DFT results

formula; space group; method; result
Sr2ZnAl2 intermetallic; C2/m, #12; r2SCAN; "stiffness coefficient c44 30.3 GPa; stiffness coefficient c55 17.9 GPa; stiffness coefficient c66 23.8 GPa; stiffness coefficient c15 2.5 GPa; stiffness coefficient c25 -4.0 GPa; stiffness coefficient c35 4.5 GPa"
sodium strontium samarium chloride (NaSrSmCl6); P-31c, #163; r2SCAN+rVV10; "electron density-of-states effective mass 4.3 m0; effective density of states in the conduction band at 300 K 2.3e+20 per cm³; energy distance from the lowest conduction band to the next 0.00 eV; hole effective mass 4.0 m0; m*_DOS,h 5.6 m0; 300 K effective density of valence-band states NV 3.4e+20 per cm³"